Calculated properties

aluminate sodalite Sr4Al6O12Se, (110) surface plane by r2SCAN+rVV10 => E_vac − E_VBM 3.79 eV
rock-salt YN (Fm-3m), (100) surface by r²SCAN => E_vac − E_VBM 3.33 eV
Sc2GeTe4 (R-3m), (0001) surface by r2SCAN+rVV10 => E_vac − E_VBM 5.66 eV
rhombohedral Ca2PCl (R-3m, no. 166), (0001) surface plane by r2SCAN+rVV10 => E_vac − E_VBM 4.40 eV